DFT results

Compound & Space group & System & Functional & Remark & Result & measured \\
\hline
Al2Cu & Immm & Sn substituting for Al, 1 in 18 & PET-MAD-S 1.6 (machine-learned potential) & - & substitutional energy 1.12 eV & - \\
FeCoNi & Imm2 & - & DFT (PBEsol) & - & a-axis length 2.444 Å; b-axis lattice constant 3.515 Å; c-axis lattice parameter 7.459 Å; density 8.992 g/cm3; nearest-neighbor distance averaged over all atoms 2.444 Å; minimum distance between any two atoms 2.444 Å & - \\
WMoTe4 & - & indium-for-molybdenum substitution in a sheet, 1-in-6 replacement & r2SCAN+rVV10 & - & density of electronic states g(E) within roughly 0.4 eV on either side of the Fermi level 0.274 states/eV per atom & - \\
Ta8B3C & P422 & - & MACE-MPA-0 (machine-learned potential) & - & Debye temperature derived from elastic moduli 396.2 K & - \\
ZnCd3S3Se & Amm2 & - & MACE-MPA-0 (machine-learned potential) & - & B0 51 GPa & - \\
GeCu2O4 & I-42m & (101) surface, 4.1 Å film & BLYP & doubtful: it includes the strain energy of another functional's geometry & surface energy 0.40 J m-2 & - \\
tantalum(V) nitride & - & (001) slab, around 10 angstroms thick, outermost tantalum swapped out for niobium & DFT (PBEsol) & - & E_vac − E_VBM 4.64 eV & - \\
Nb2Mo3 & - & (100) slab, ~13 Å thick ({211} of the parent cubic lattice), outermost Mo replaced by Re & DFT (r2SCAN) & - & density of electronic states g(E) within roughly 0.2 eV on either side of the Fermi level 0.673 states/eV per atom & - \\
Hf2Zr4CN5 & C2/m & - & WC & - & density of electronic states g(E) within roughly 0.4 eV on either side of the Fermi level 0.290 states/eV per atom & - \\
Mg6SnZnO8 & C2/m & - & PBE+D3 & - & formation energy per atom -2.42 eV atom⁻¹ & - \\
MgZn4Te5 & R3m & (11-20) face, slab thickness = 4.4 Å & RPBE & - & computed lowest direct bandgap 2.837 eV & - \\
InGa3AlPAs4 & Cm & - & DFT (LDA) & doubtful: it includes the strain energy of another functional's geometry & formation energy per atom -0.33 eV atom⁻¹ & - \\
Ti3MoSi3Ge & Pmm2 & gallium-for-silicon substitution (site 3 of 3), doped with 16.7% gallium, biaxially strained by -2.4% in the ordered crystal's own (001) plane & DFT (r2SCAN) & - & density of electronic states g(E) within roughly 0.4 eV on either side of the Fermi level 0.580 states/eV per atom & - \\
MgCdI3Cl & - & 2D form & DFT (PBEsol) & - & nearest-neighbor distance averaged over all atoms 2.788 Å; thickness between the outermost atoms 3.518 Å; a-axis length 8.032 Å; b-axis lattice constant 14.23 Å; mean bond length at the Cl site for 3-fold coordination 2.641 Å; mean bond length at the I site for 3-fold coordination 2.928 Å & - \\
AlBN2 & Cm & (010) face, slab thickness = 5.4 Å & PET-OMat-S (machine-learned potential) & - & surface energy 1.51 J m-2 & - \\
rutile manganese(II) fluoride & - & - & PBEsol+U & - & computed widest DOS gap near the Fermi level EF 3.505 eV; computed E_LUMO − E_HOMO 3.505 eV & band gap 9.0 eV (rutile) \\
SnSi3O8 & Cmmm & neutral oxygen vacancy (next to 1 O, 2 Si and 1 Sn), pure-element reservoirs, 24-atom supercell & MACE-MPA-0 (machine-learned potential) & - & defect formation enthalpy ΔHf 4.04 eV & - \\
Hf2S2SeTe & Pm & tantalum-for-hafnium substitution (next to 5 S and 1 Se), 1-in-8 replacement & PBE+D3(BJ) & - & a-axis length 6.206 Å; b-axis lattice constant 3.542 Å; c-axis lattice parameter 12.93 Å; ⟨d⟩ from the doped site to its 6 NNs 2.520 Å; volume change per atom -1.838 % & - \\
LiAlC & F-43m & - & GW (G0W0 from PBE) & - & computed energy band gap 1.45 eV & - \\
alpha-mercuric iodide & - & 2D form, 3L & PBE+D3(BJ) & - & E_vac − E_VBM 5.99 eV & - \\
IrCo2Ni & P3m1 & - & DFT (PBE) & doubtful: it includes the strain energy of another functional's geometry & formation energy per atom 0.07 eV atom⁻¹ & - \\
titanium nitride & - & (001) face, slab thickness = 6.3 Å & WC & - & WF 2.92 eV & TiN (Fm-3m): work function 3.74 eV \\
TaSi4C5 & P3m1 & neutral silicon vacancy (site 1 of 4), simulation box of 40 atoms & DFT (PBE) & - & density of electronic states g(E) within roughly 0.4 eV on either side of the Fermi level 0.247 states/eV per atom & - \\
TaNbCN & Imm2 & (100) face, slab thickness = 4.5 Å & DFT (PBEsol) & - & density of electronic states g(E) within roughly 0.2 eV on either side of the Fermi level 0.741 states/eV per atom & - \\
WMo3Te8 & P-6m2 & neutral tellurium vacancy (site 4 of 4), pure-element reservoirs, 36-atom supercell & DFT (PBE) & doubtful: it includes the strain energy of another functional's geometry & defect formation enthalpy ΔHf 1.83 eV & - \\
Ge3Sb2Se6 & Cm & tin-for-antimony substitution (site 1 of 2), 1-in-6 replacement & r2SCAN+rVV10 & - & a-axis length 6.798 Å; b-axis lattice constant 3.926 Å; c-axis lattice parameter 20.62 Å; ⟨d⟩ from the doped site to its 6 NNs 2.925 Å; volume change per atom -0.203 % & - \\
manganese selenide & R-3m & neutral selenium vacancy, 28-site supercell, μ_Se at the Se-rich limit & DFT (PBE) & doubtful & defect formation enthalpy ΔHf 2.34 eV & - \\
FeNiB2 & - & (010) slab, around 7 Å in thickness, indices relative to the ordered structure's axes, outermost Fe exchanged for Co & DFT (PBEsol) & - & nearest-neighbor distance averaged over all atoms 1.925 Å; thickness between the outermost atoms 5.700 Å; shortest interatomic distance between a substituted site and the remainder of the film 2.008 Å & - \\
Co3Ni2Si10 & C2/m & (100) surface, 10.9 Å film & DFT (LDA) & - & density of electronic states g(E) within roughly 0.2 eV on either side of the Fermi level 0.374 states/eV per atom & - \\
Ca2Bi & I4/mmm & (001) face, slab thickness = 8.5 Å & PW91 & doubtful: the gap is so narrow that the bands may be crossed or inverted & computed lowest direct bandgap 0.249 eV & - \\
VCoCu & I4mm & (100) face, slab thickness = 7.5 Å & DFT (PBE) & - & total magnetic moment per atom 0.26 Bohr magnetons per atom & - \\
MoPt2-type VPt2 & - & (010) face, slab thickness = 9.5 Å & PET-OMat-S (machine-learned potential) & - & surface energy 2.54 J m-2 & - \\